First-principles data

When Mg6SO3Se2 (space group P1) (at 6 GPa) is calculated with DFT-PBEsol, the cell volume per atom is 14.7 Å³/atom.

When CuRh₃ (space group P4/mmm, #123) is calculated with hybrid DFT (HSE06), the computed bandgap is 0.00 eV.

When NbCoSi (space group F4̄3m, #216) is calculated with AM05, the elastic stiffness coefficient c44 is 113.9 GPa, the Poisson's ratio νH in the Hill approximation is 0.266, the polycrystalline longitudinal elastic wave velocity vl is 7.237 km/s, the polycrystalline shear wave velocity is 4.085 km/s and the elastic Debye temperature θD is 556.5 K.

We ran r2SCAN+D4 on Zn₃Al₂Te₆ (space group R3, #146) and found that its CBM effective mass is 0.17 m0.